* NaZnSb in P4/nmm, r2SCAN structure: LAK + Boltzmann transport with a constant mean free path (remark: the same calculation in r2SCAN missed its lab check; its Fermi surface is small, so slight doping could change this greatly; it has a gap, or nearly one, in some functional, so may be no metal; so anisotropic that a polycrystal's value can lie far from the mean) 1/(e·abs(mean RH)) at 295 K 0.0234 ×10²² cm⁻³, Hall mobility per nm of mean free path at 295 K 14.5 cm² V⁻¹ s⁻¹
* chlorine transfer from adsorbed SiCl₃N(C(CH₃)(NCH₃))(CH₃) to the Ru/Si-terminated CsCl-type RuSi(110) surface leaving adsorbed SiCl₂N(C(CH₃)(NCH₃))(CH₃): harmonic transition-state theory on r2SCAN+rVV10//rev-vdW-DF2 (remark: the same calculation in rev-vdW-DF2 missed its lab check on barriers) log10 kb (s⁻¹ per site, unit coverages) at 300 °C -5.7, reactive sticking coefficient at 300 °C (log10) -7.6
* F_i in an Ru(0001)/a-HfO₂/Ru(0001) stack, 2.1 Å from the outermost atomic plane of the electrode at interface 1, 10.5×10¹³ cm⁻²: DFT (PBEsol) (remark: one site in one model) number of electrons transferred from the defect to the electrode (Bader) -0.55, atoms-in-molecules (AIM) net charge on the fluorine atom -0.74 e
* In-Ga-Zn oxide (amorphous, 5:1:3 metal atomic ratio), O atom (neighbours Zn at 2.01 Å (which has 4 O), In at 2.12 Å (3 O), In at 2.16 Å (5 O), In at 2.34 Å (6 O); 2.65 Å from the defect) at an O vacancy holding two H (charge 0; as two H on metals; the missing O was bonded to 3 In and 1 Ga; nearest metals Ga at 1.9 Å, In at 2.3 Å, In at 2.3 Å, In at 2.4 Å and In at 3.5 Å): r2SCAN meta-GGA (remark: not checked against measurements; a learned potential made the glass; with the core hole its sign may differ) initial-state oxygen 1s core-electron binding energy minus its mean value in the film without defects 0.53 eV, change in the atom's initial-state O 1s binding energy on introducing the defect 0.68 eV
* Rh in Fm-3m, interstitial Cl, under 1 bar each of HCl and H2, if no compound forms: PBEsol on rescaled r2SCAN geometries (remark: not checked against measurements; the small cell strains the interstitial, raising its energy) common logarithm of the equilibrium Cl-to-host atom ratio in solid solution at 100 °C -90.3, common logarithm of the equilibrium Cl-to-host atom ratio in solid solution at 400 °C -52.5, common logarithm of the equilibrium Cl-to-host atom ratio in solid solution at 800 °C -34.9
* ligand-to-surface H transfer converting Ta(CH₃CH(CH₂)CH₃)Br₄* to Ta(CH₃C(CH₂)CH₃)Br₄* + H* on Al₃Ta(110) (Al-terminated): r2SCAN+rVV10//rev-vdW-DF2 (remark: this method puts whole depositions too far uphill) surface reaction energy ΔE, each adsorbate in its own cell 0.66 eV
* gaseous Sn(NMe2)4, name: tetrakis(dimethylamido)tin (TDMASn): ωB97M-V//ωB97X-D3(BJ) rms radius of the anion orbital holding the extra electron after geometry relaxation 2.2 Å
* bare Ru(0001), inhibitor layer of acetic acid (bound by AcOH → C2H3O2* + ½ H2), 1.57 nm² cell: RPBE//r2SCAN+rVV10 (remark: r2SCAN+rVV10 missed its lab check on layers' densities and losses) stepwise reaction energy per added molecule for a coverage increase from 5.1 to 6.3 molecules/nm² -0.18 eV, stepwise reaction energy per added molecule for a coverage increase from 6.3 to 7 molecules/nm² 0.94 eV, stepwise reaction energy per added molecule for a coverage increase from 7 to 7.6 molecules/nm² 0.82 eV, stepwise reaction energy per added molecule for a coverage increase from 7.6 to 8.3 molecules/nm² 2.90 eV
* interstitial H in amorphous In-Ga oxide (In:Ga = 3:1), Fermi level at the conduction band minimum, against ½H2: r2SCAN meta-GGA (remark: a learned potential made the glass; not checked against measurements) standard deviation over samples of the formation energy at the most stable site, charge +1 0.17 eV, standard deviation σ over samples of the formation energy E_f(q = -1) at each sample's most stable site, with q = -1 limited to hydride geometries 0.13 eV
* gas-phase dissociative ionization e⁻ + SnMe3Ph → SnMe3⁺ + Ph + 2 e⁻: B2GP-PLYP-D3(BJ)//ωB97X-D3(BJ) (remark: not checked against measurements) thermodynamic threshold energy at 0 K 9.79 eV
* gaseous Si(NCO)3⁺, singlet, cation of: tris(isocyanato)silicon: ωB97X-D3(BJ) Hirshfeld charge q(Si) 0.86 e, Hirshfeld charge on each isocyanato ligand 0.05 e
* InGaZnO4 in P2/m, Sn on Ga's site next to a vacancy of Zn, Ga and Zn ordered in rows, charge 0, spin 1/2, about C1 symmetry, nucleus: In with 6 O at 2.13 to 2.22 Å, 2.22 Å from the atom with the most spin, the higher in isotropic coupling's size of 2 such: HSE06 hybrid DFT (remark: this charge is never the stable one; the isotropic part lacks core polarization) A_iso(¹¹⁵In) -180 MHz, ¹¹⁵In dipolar hyperfine coupling T (A∥ = A_iso + 2T) 1.61 MHz
* gas-phase reaction BCl2(dmp) → BCl2 + dmp, dmp: 3-dimethylaminopropyl: ωB97M-V//PBE0-D3(BJ) (remark: not checked against measurements) enthalpy of bond dissociation at 298 K 539.6 kJ/mol, ΔG_rxn at 298 K and 1 bar 470 kJ/mol, ΔG_rxn at 500 K and 1 bar 423 kJ/mol, ΔG_rxn at 700 K and 1 bar 377 kJ/mol
* pseudomorphic Au on Mg(0001), 3 monolayers: r2SCAN+rVV10 workfunction 5.03 eV, shortest interfacial bond length to substrate Mg 2.71 Å, abs(μ_spin) per atom (Hirshfeld, top layer) 0.00 μ_B, d-band centre of the outermost atomic layer, referenced to the Fermi energy -3.39 eV
* single-layer NbOI₂ with the NbOI₂ structure, biaxial strain: +2%, starting geometry for relaxation: polar: DFT-LDA (remark: the same calculation in r2SCAN+rVV10 missed its lab check) polar displacement of the metals along the metal-oxygen chain axis 0.113 Å
* CH₃C(O)CHCHCHCH + O → CH₂C(O)CHCHCHCH + OH reaction with all species adsorbed on Ir(211): rev-vdW-DF2 (remark: this method missed its lab check; the barrier may be too low, as DFT didn't follow the whole path) energy barrier measured from the isolated adsorbed reactants 1.20 eV